Calculated properties

DFT (r2SCAN) predicts that ZnCdCl4 (P2221) has a lowest optical phonon frequency at Γ (imaginary shown as negative) of 28.58 cm^-1, a relative permittivity ε_r (electronic contribution, averaged over directions) of 2.841 and a long-wavelength refractive index n_∞ averaged over polarisation directions of 1.685.
PET-MAD-S 1.6 (machine-learned potential) predicts that LuCsTeSe (R3m, rhombohedral) has a lowest optical phonon frequency at Γ (imaginary shown as negative) of 52.60 cm^-1.